Computed values

Calculations on monolayer SnSe2 on a polar monolayer of α-In2Se3-type Al2Se3 (1×1 on 1×1 cells, the polar layer strained to fit, the polar layer's dipole away from SnSe2, which lies on its sixfold side) with rev-vdW-DF2 (remark: not checked against measurements) yield a valence band offset (SnSe2 VBM minus polar-layer VBM) of 0.700 eV, a valence band maximum of SnSe2 relative to the vacuum level below the polar layer of -4.399 eV, an E_CBM(SnSe2) − E_CBM(polar layer) of -0.169 eV and a SnSe2 CBM referenced to the vacuum level on the polar-layer side of -3.672 eV.
With optB86b-vdW, we obtain for the van der Waals bilayer of monolayer GaSe-type InS on polar monolayer α-In2Se3-type In2S3 (1×1 on 1×1, polar layer strained to fit, P away from GaSe-type InS on its sixfold side) (remark: not checked against measurements) a valence band offset (GaSe-type InS's edge minus the polar layer's) of 0.629 eV, a valence band edge of GaSe-type InS relative to the vacuum below the polar layer of -5.083 eV, a conduction band offset (GaSe-type InS's edge minus the polar layer's) of 1.037 eV and a conduction band edge of GaSe-type InS relative to the vacuum below the polar layer of -3.434 eV.
Calculations on monolayer H-WTe2 on a polar monolayer of α-In2Se3-type Ga2S3 (1×1 on 1×1 cells, the polar layer strained to fit, the polar layer's dipole away from H-WTe2, which lies on its sixfold side) with rev-vdW-DF2 (remark: not checked against measurements; rough, as the gap is nearly or fully closed) yield a valence band offset (H-WTe2's edge minus the polar layer's) of 1.609 eV, a valence band edge of H-WTe2 relative to the vacuum below the polar layer of -3.759 eV, a conduction band offset (H-WTe2's edge minus the polar layer's) of 1.028 eV and a conduction band edge of H-WTe2 relative to the vacuum below the polar layer of -2.604 eV.